HISS gives an O vacancy holding two H in amorphous In-Ga-Zn oxide (In:Ga:Zn = 3:1:2) (remark: a learned potential made the glass; not checked against measurements; in r2SCAN it would probably ionise first at some sites; a larger cell would probably lower r2SCAN's barrier at most sites) a H2 formation barrier standard deviation over sites (lowest single hop from two metal-bound H, defect charge 0) of 0.24 eV.
HSE06 (relaxed in HSE06) gives interstitial H in non-crystalline Ga-Zn oxide of metal ratio Ga:Zn = 1:1 (remark: a learned potential made the glass; not checked against measurements; in r2SCAN it would probably ionise first at some sites; a larger cell would probably lower r2SCAN's barrier at some sites) a standard deviation over sites of the lowest single-hop barrier, charge -1, from H on metal to a hydroxyl of 0.38 eV.
DD-PBE0 predicts that interstitial H in non-crystalline In-Ga oxide of metal ratio In:Ga = 2:1 (remark: a learned potential made the glass; not checked against measurements) has a σ of the lowest one-hop proton barrier to another O over sites, charge +1 of 0.26 eV.
DD-PBE0 gives hydrogen interstitial (H_i) in a-In-Ga-Zn-O with In:Ga:Zn = 1:3:2 (remark: a learned potential made the glass; not checked against measurements; in r2SCAN it would probably ionise first at some sites; a larger cell would probably lower r2SCAN's barrier at some sites) a standard deviation over sites of the lowest single-hop barrier, charge -1, from H on metal to a hydroxyl of 0.33 eV.
HSE06 (relaxed in HSE06) gives hydrogen interstitial (H_i) in a-In-Ga-Zn-O with In:Ga:Zn = 4:1:1 (remark: a learned potential made the glass; not checked against measurements; only 5 of 28 sites gave a value; in r2SCAN it would probably ionise first at most sites; a larger cell would probably lower r2SCAN's barrier at most sites) a standard deviation over sites of the lowest single-hop barrier, charge -1, from H on metal to a hydroxyl of 0.51 eV.
HSE06 (relaxed in HSE06) predicts that H at an interstitial site in amorphous InGaZnO4 formed by cooling at 270 K/ps (remark: a learned potential made the glass; not checked against measurements; in r2SCAN it would probably ionise first at some sites) has a SD over sites of the lowest one-hop barrier, H moving among the metal atoms, q = -1 of 0.34 eV.
HSE06 gives interstitial H in non-crystalline Ga-Zn oxide of metal ratio Ga:Zn = 1:5 (remark: a learned potential made the glass; not checked against measurements; a larger cell would probably lower r2SCAN's barrier at most sites) a standard deviation over sites of the lowest single-hop barrier, charge -1, from H on metal to a hydroxyl of 0.25 eV.
HISS predicts that vacant O site in amorphous In–Zn oxide (In:Zn = 1:5) (remark: a learned potential made the glass; not checked against measurements; only 5 of 24 sites gave a value; in r2SCAN it would probably ionise first at most sites; a larger cell would probably lower r2SCAN's barrier at most sites) has a site-to-site standard deviation of the minimum single-hop vacancy migration barrier, q = 0 of 0.70 eV.
HSE06 (relaxed in HSE06) predicts that an O vacancy occupied by two H in amorphous In-Ga oxide with In:Ga = 3:1 (remark: a learned potential made the glass; not checked against measurements; in r2SCAN it would probably ionise first at some sites) has a SD over sites of the lowest one-hop barrier, H moving among the metal atoms, q = 0 of 0.26 eV.
DD-PBE0 gives interstitial H in amorphous In-Ga-Zn oxide (In:Ga:Zn = 2:2:1) (remark: a learned potential made the glass; not checked against measurements; only 11 of 32 sites gave a value; in r2SCAN it would probably ionise first at some sites; a larger cell would probably lower r2SCAN's barrier at most sites) a standard deviation over sites of the lowest single-hop barrier, charge -1, from H on metal to a hydroxyl of 0.24 eV.
DD-PBE0 gives an O vacancy occupied by two H in amorphous In-Zn oxide with In:Zn = 1:3 (remark: a learned potential made the glass; not checked against measurements; in r2SCAN it would probably ionise first at some sites; a larger cell would probably lower r2SCAN's barrier at some sites) an RMS deviation from the site average of the lowest one-jump barrier in charge state 0, from two M–H to one M–H and one OH (M = metal) of 0.32 eV.
HSE06 gives an O vacancy binding two H atoms in amorphous In-Ga-Zn-O (In:Ga:Zn = 1:1:2) (remark: a learned potential made the glass; not checked against measurements; in r2SCAN it would probably ionise first at some sites) a SD over sites of the lowest one-hop barrier, H moving among the metal atoms, q = 0 of 0.39 eV, a H2 formation barrier standard deviation over sites (lowest single hop from two metal-bound H, defect charge 0) of 0.37 eV and an RMS deviation from the site average of the lowest one-jump barrier in charge state 0, from two M–H to one M–H and one OH (M = metal) of 0.45 eV.
r2SCAN gives an O vacancy in amorphous In-Ga-Zn oxide (In:Ga:Zn = 2:3:1) (remark: a learned potential made the glass; not checked against measurements) a site-to-site standard deviation of the minimum single-hop vacancy migration barrier, q = +2 of 0.45 eV.
r2SCAN gives the V_O+H complex in a-InZnO with In:Zn = 1:1 (remark: a learned potential made the glass; not checked against measurements; in r2SCAN it would probably ionise first at some sites) a standard deviation over sites of the lowest single-hop barrier, charge +1, from H on metal to a hydroxyl of 0.30 eV.
HISS predicts that hydrogen interstitial (H_i) in a-In-Ga-Zn-O with In:Ga:Zn = 4:2:3 (remark: a learned potential made the glass; not checked against measurements; in r2SCAN it would probably ionise first at some sites) has a SD over sites of the lowest one-hop barrier, H moving among the metal atoms, q = -1 of 0.52 eV.
r2SCAN gives hydrogen interstitial (H_i) in a-In-Ga-Zn-O with In:Ga:Zn = 2:1:2 (remark: a learned potential made the glass; not checked against measurements) a σ of the lowest one-hop proton barrier to another O over sites, charge +1 of 0.25 eV.
HSE06 gives an O vacancy holding one H in amorphous In-Ga-Zn oxide (In:Ga:Zn = 3:1:1) (remark: a learned potential made the glass; not checked against measurements; in r2SCAN it would probably ionise first at some sites) a standard deviation over sites of the lowest single-hop barrier, charge +1, from H on metal to a hydroxyl of 0.38 eV and a SD over sites of the lowest one-hop barrier, H moving among the metal atoms, q = +1 of 0.65 eV.
HSE06 predicts that an O vacancy binding two H atoms in amorphous In-Ga-Zn-O (In:Ga:Zn = 5:1:3) (remark: a learned potential made the glass; not checked against measurements; a larger cell would probably lower r2SCAN's barrier at most sites) has an RMS deviation from the site average of the lowest one-jump barrier in charge state 0, from two M–H to one M–H and one OH (M = metal) of 0.40 eV and a H2 formation barrier standard deviation over sites (lowest single hop from two metal-bound H, defect charge 0) of 0.25 eV.
HISS predicts that an O vacancy holding one H in amorphous In-Ga-Zn oxide (In:Ga:Zn = 10:1:1) (remark: a learned potential made the glass; not checked against measurements; in r2SCAN it would probably ionise first at some sites) has a standard deviation over sites of the lowest single-hop barrier, charge +1, from H on metal to a hydroxyl of 0.33 eV and a SD over sites of the lowest one-hop barrier, H moving among the metal atoms, q = +1 of 0.53 eV.
HSE06 gives an O vacancy holding two H in amorphous In-Ga oxide (In:Ga = 1:2) (remark: a learned potential made the glass; not checked against measurements) a SD over sites of the lowest one-hop barrier, H moving among the metal atoms, q = 0 of 0.41 eV.
HSE06 (relaxed in HSE06) predicts that the V_O+H complex in a-GaZnO with Ga:Zn = 1:2 (remark: a learned potential made the glass; not checked against measurements) has a standard deviation over sites of the lowest single-hop barrier, charge +1, from H on metal to a hydroxyl of 0.23 eV and a SD over sites of the lowest one-hop barrier, H moving among the metal atoms, q = +1 of 0.72 eV.
r2SCAN gives O-vacancy defect in amorphous In2O3 (remark: a learned potential made the glass; not checked against measurements) a site-to-site standard deviation of the minimum single-hop vacancy migration barrier, q = +2 of 0.29 eV.